Calculated properties

Formula & Symmetry & Case & Method & Remark & Result \\
\hline
NbRu$_{2}$Mo$_{5}$ & No. 139 & - & PBEsol & - & atomic volume 15.1 Å³ per atom \\
Y2CuO2 & I4/mmm & - & LDA & - & formation enthalpy -2.57 eV atom⁻¹ \\
rhombohedral perovskite KNbO$_{3}$ & - & +1.5% uniaxial strain along [1-100], other dimensions held & DSH & - & calculated minimum direct band gap 5.782 eV \\
Hf$_{2}$O & No. 58 & - & PBEsol & - & atomic volume 14.9 Å³ per atom \\
Ru2Ni & I4/mmm & - & vdW-DF-C09 & - & formation enthalpy 0.13 eV atom⁻¹ \\
CaC2 & P42/mnm & - & B1WC & - & calculated minimum direct band gap 3.550 eV \\
Na$_{2}$ScInCl$_{6}$ & No. 146 & - & r²SCAN & - & harmonic mean of the directional hole effective masses 2.946 m₀ \\
NbCoPdSi$_{2}$ & No. 119 & - & r²SCAN & - & ρ 7.480 g/cm³; average nearest-neighbour interatomic distance 2.416 angstrom; a-axis length 3.717 angstrom; length of lattice vector c 10.11 angstrom; Pd-site bond length averaged over the 4 nearest neighbours 2.315 angstrom \\
Ba3Bi4O9 & R32 & - & r²SCAN & - & formation enthalpy -1.91 eV atom⁻¹ \\
Li2InAlSeS3 & P1 & -1.6% biaxial strain in the (001) plane & r²SCAN & without LO-TO splitting & ω$_{max}$(Γ) 429 cm-1 \\
ordered BaAl$_{1.5}$In$_{0.5}$Se$_{2}$Te$_{2}$ & No. 6 & - & r2SCAN+D3(BJ)-ATM & - & formation enthalpy -1.22 eV atom⁻¹ \\
Sc$_{2}$C$_{3}$N$_{6}$ & No. 12 & - & r²SCAN & - & atomic volume 11.0 Å³ per atom \\
Sc$_{3}$IrRuTl & No. 139 & - & HISS & - & DOS near E$_{F}$ (about ±0.4 eV) 0.199 states/eV per atom; highest zone-center phonon frequency of the computed cell 358.6 cm-1; ΔE$_{mix}$ vs. P4/mmm Sc$_{3}$Ru$_{2}$Tl and P4/mmm Sc$_{3}$Ir$_{2}$Tl -32.76 meV/atom \\
Ti$_{2}$PdAgAl$_{2}$ & No. 187 & - & PBEsol+SOC & doubtful: it includes the strain energy of another functional's geometry & formation enthalpy -0.44 eV atom⁻¹ \\
MgCd$_{2}$S$_{3}$ & No. 119 & +1% uniaxial strain along [001] & r²SCAN & without LO-TO splitting & ω$_{max}$(Γ) 354 cm-1 \\
Sc$_{3}$TaO & No. 221 & - & PBEsol & - & atomic volume 16.7 Å³ per atom \\
MgGaAlSeS2Te & P1 & +1.6% biaxial strain in the (001) plane & r2SCAN+SOC & - & atomic volume 25.9 Å³ per atom \\
ordered NbW$_{0.5}$Mo$_{0.5}$ & No. 123 & - & r²SCAN & - & ρλ figure of merit for basal-plane transport 7.001 10⁻¹⁶ Ω m²; c-axis resistivity scaling figure of merit (ρ$_{0λ}$) 7.331 10⁻¹⁶ Ω m² \\
SrFeCoSi$_{2}$ & No. 119 & - & PBEsol & - & wavenumber of the lowest-lying optical phonon at the Brillouin zone centre (negative if imaginary) 159.0 cm-1 \\
ordered NiSn$_{1.25}$Ge$_{0.75}$ & No. 215 & +1.6% uniaxial strain along [001] & r²SCAN & doubtful & DOS near E$_{F}$ (about ±0.4 eV) 0.345 states/eV per atom \\
BaAuIn$_{2}$Si & No. 107 & - & HSE06 & - & calculated energy band gap 0.00 eV \\
ScZrInGa & No. 99 & - & PBEsol & - & elastic stiffness constant C$_{33}$ 143.2 GPa; elastic stiffness constant C$_{44}$ 71.24 GPa; directionally averaged bare plasma frequency 3.802 eV; ab-plane unscreened plasma frequency 4.335 eV; unscreened plasma frequency along c 2.404 eV; direction-averaged ρλ 13.92 10⁻¹⁶ Ω m² \\
TiFe2Si & Fm-3m & - & LDA & - & wavenumber of the lowest-lying optical phonon at the Brillouin zone centre (negative if imaginary) 303.5 cm-1 \\
HfAuZn$_{4}$ & No. 191 & - & r²SCAN & - & calculated energy band gap 0.00 eV \\
In4SSe & C2/m & -1% biaxial strain in the (001) plane & HSE06 & - & DOS near E$_{F}$ (about ±0.2 eV) 0.261 states/eV per atom; elastic strain energy 0.569 meV/atom; mean biaxial stress (tension positive) -0.360 GPa \\
W2Ti2Si3Ge & Pm & - & r²SCAN & - & electron-phonon interaction constant lambda 0.438; average distance an electron travels between collisions at room temperature 5.729 nm \\
Ca$_{3}$Nb$_{2}$O$_{8}$ & No. 12 & - & HSE06 & - & formation enthalpy -2.96 eV atom⁻¹ \\
NaAgH3 & I4/mmm & - & r²SCAN & - & atomic volume 10.4 Å³ per atom \\
AgAl$_{7}$ & No. 12 & - & PBEsol & - & atomic volume 16.2 Å³ per atom \\
NbReMo$_{2}$Se$_{8}$ & No. 25 & -1.5% biaxial strain in the (010) plane & HSE06 & - & calculated energy band gap 0.00 eV \\
ordered In$_{0.5}$Al$_{0.5}$P$_{0.25}$Sb$_{0.75}$ & No. 115 & - & HSE06 & - & calculated minimum direct band gap 1.108 eV \\
ThCr2Si2-type SrRh$_{2}$As$_{2}$ & - & - & PBEsol & - & DOS near E$_{F}$ (about ±0.2 eV) 0.630 states/eV per atom; directionally averaged bare plasma frequency 4.152 eV; ab-plane unscreened plasma frequency 4.029 eV; unscreened plasma frequency along c 4.386 eV; direction-averaged ρλ 14.93 10⁻¹⁶ Ω m²; ρλ figure of merit for basal-plane transport 14.92 10⁻¹⁶ Ω m² \\